{"formula": "near-interfacial In_i defect in an a-Al2O3/a-InGa3Zn2O8 stack", "case": "4.9 Å inside a-Al2O3 from interface 2, O coordination number 5 (q = +3) and 2 (q = +1)", "xc": "DFT-HSE06", "remark": "one site in one model; the defect moves or rebonds away from this site; this method missed its lab check", "isotropic In-115 hyperfine coupling constant of the atom with the largest spin density, charge state +2 [MHz]": 10553.6}
{"formula": "As-vacancy defect near the interface of pseudomorphically strained In0.5Ga0.5As on InP(001)", "case": "3.7 Å from interface 1 on the In0.5Ga0.5As side, at a site with 2 Ga and 2 In nearest neighbours", "xc": "DFT-HSE06", "remark": "one site in one model; this method missed its lab check", "isotropic In-115 hyperfine coupling constant of the atom with the largest spin density, charge state +2 [MHz]": 522.7}